Calculated properties

| Crystal | Symmetry | Case | expt. | Method | Remark | Result |
|---|---|---|---|---|---|---|
| L12 FePt₃ | - | - | ordered moment 3.3 μB (for Fe) | r2SCAN | not the ground state | electronic DOS in a window of about ±0.4 eV centered on the Fermi energy 0.775 states/eV per atom; spin polarization P close to the Fermi level -29.58 %; largest on-site spin moment 3.591 μ_B |
| Hf₅NbRu₄ | P4/mmm, no. 123 | (101) surface, 12.6 Å thick layer | - | HSE06 | - | calculated bandgap energy 0.0 eV |
| Y₂Cu₄SnGe₃ | C222, no. 21 | point defect Li_Cu (site 3 of 3), 1 out of 12 | - | r2SCAN | - | electronic DOS in a window of about ±0.4 eV centered on the Fermi energy 0.308 states/eV per atom |
| Ag₄Cu₅ | - | film, in (001) orientation,, approximately 12 Å thick, {531} in cubic notation, with aluminum replacing the outermost silver | - | optB88-vdW | - | electronic DOS in a window of about ±0.2 eV centered on the Fermi energy 0.347 states/eV per atom |
| Hf₂VC₃ | I4/mmm, no. 139 | - | - | SevenNet-0 (machine-learned potential) | - | C44 90.64 GPa; Poisson's ratio from the Hill-averaged bulk and shear moduli 0.303; polycrystalline longitudinal elastic wave velocity v_l 6.311 km s⁻¹; transverse elastic wave velocity in the polycrystal 3.353 km s⁻¹; elastic Debye temperature θ_D 494.4 K |
| AgAlSeSO₈ | Cm, no. 8 | - | - | HSE06 | doubtful: the cell and its end members may not have kept one structure | mixing enthalpy with respect to C2/m AgAlSe₂O₈ and C2/m AgAlS₂O₈ 7.788 meV/atom |
| La6CO5 | C2/m | (010) surface, 16.4 Å film | - | HSE06 | - | calculated bandgap energy 0.0 eV |
| Y2CoAl | P4/mmm | - | - | HSE06 | - | electronic DOS in a window of about ±0.4 eV centered on the Fermi energy 0.402 states/eV per atom; spin polarization P close to the Fermi level 17.80 %; largest on-site spin moment 1.776 μ_B |
| HfZr2TiN4 | P-6m2 | (11-20) surface, 7.7 Å film | - | r2SCAN | - | electronic DOS in a window of about ±0.2 eV centered on the Fermi energy 0.470 states/eV per atom |
| Fe₆Co | R-3m, no. 166 | (0001) surface, 17.0 Å thick layer | - | r2SCAN | - | magnetic moment 2.5 μB per atom |
| La3Zn2Sn2 | Immm | neutral La vacancy (7-fold site), 35-atom cell, from the pure elements | - | r2SCAN | - | formation enthalpy 2.9 eV |
| Cd3Zn2Se2Te3 | Imm2 | (100) surface, 8.7 Å film | - | r²SCAN+rVV10 | - | IP 5.5 eV |
| ZrCoPt₂ | I4/mmm, no. 139 | (100) surface, 3.9 Å thick layer | - | r2SCAN | - | surface energy 2.3 J m-2 |
| Cs₂SrCdCl₆ | Fm-3m, no. 225 | point defect V_Cs⁰, 30-atom simulation cell, with respect to the elemental phases | - | PBEsol | doubtful | formation enthalpy 5.5 eV |
| ScZrRuAg | P4mm | (110) surface, 4.5 Å film | - | HSEsol+SOC | doubtful: it includes the strain energy of another functional's geometry | surface energy 1.5 J m-2 |
| Mg₂HfPt₃ | P-3m1, no. 164 | - | - | rev-vdW-DF2 | - | electronic DOS in a window of about ±0.4 eV centered on the Fermi energy 0.476 states/eV per atom |